{"formula": "NaCaTmS3", "sg": "#12", "case": "temperature: 300", "xc": "r2SCAN+rVV10", "lattice thermal conductivity in its best direction at 300 K by the Boltzmann equation in r2SCAN [W/(m K)]": 4.57, "mean lattice thermal conductivity with one isotope of each element at 300 K by the Boltzmann equation in r2SCAN [W/(m K)]": 4.10, "share of the heat-carrying phonons' scattering that is by four-phonon collisions at 300 K by the Boltzmann equation in r2SCAN [%]": 7.2, "free path beyond which half of the heat is carried at 300 K by the Boltzmann equation in r2SCAN [nm]": 50.4, "lattice thermal conductivity along a at 300 K by the Boltzmann equation in r2SCAN [W/(m K)]": 4.53, "lattice thermal conductivity along b at 300 K by the Boltzmann equation in r2SCAN [W/(m K)]": 4.34}
{"formula": "indium monoxide", "sg": "#139", "case": "temperature: 300", "xc": "r2SCAN meta-GGA", "lattice thermal conductivity in its best direction at 300 K by the Boltzmann equation in r2SCAN [W/(m K)]": 25.08, "mean lattice thermal conductivity with one isotope of each element at 300 K by the Boltzmann equation in r2SCAN [W/(m K)]": 23.51, "share of the heat-carrying phonons' scattering that is by four-phonon collisions at 300 K by the Boltzmann equation in r2SCAN [%]": 6.3, "free path beyond which half of the heat is carried at 300 K by the Boltzmann equation in r2SCAN [nm]": 121.4, "lattice thermal conductivity along a at 300 K by the Boltzmann equation in r2SCAN [W/(m K)]": 25.08, "lattice thermal conductivity along b at 300 K by the Boltzmann equation in r2SCAN [W/(m K)]": 25.08}